Computed values

Calculations on rhombohedral Zn$_{7}$S$_{6}$Se (R3m, no. 160) with HSE06 yield a theoretical band gap of 2.7 eV. Calculations on rhombohedral AuSn$_{2}$Sb (gold tin antimonide) (R3m, no. 160) with HSE06 yield a theoretical band gap of 0.0 eV. Calculations on chalcopyrite zinc silicon nitride (biaxial ε$_{∥}$ = -1%, (110) plane) with PBEsol yield a theoretical band gap of 3.2 eV. Calculations on rhombohedral Ag$_{2}$TiCl$_{6}$ (silver titanium chloride) (R$\bar{3}$, no. 148) with HSE06 yield a theoretical band gap of 2.7 eV.